1. orthorhombic CaCO3 [Imm2, no. 44]: LDA E_form -2.57 eV atom⁻¹; vs experiment: CaCO3 (marble (calcite), R-3c): formation enthalpy = -1207 kJ/mol (298 K)